First-principles data

When gallium aluminum phosphide (GaAl4P5) in R3m is calculated with DFT-PBEsol, the effective mass of electrons is 0.33 m_e.

We ran rev-vdW-DF2 on hafnium germanate in P-4m2 and found that its effective mass of electrons is 0.25 m_e.

When YScAlN3 in Cm (+3% uniaxial strain along [010]) is calculated with DFT-PBEsol (remark: doubtful), the effective mass of electrons is 0.28 m_e.

We ran DFT-PBEsol on a nanosheet of indium monoselenide and found that its effective mass of electrons is 0.31 m_e.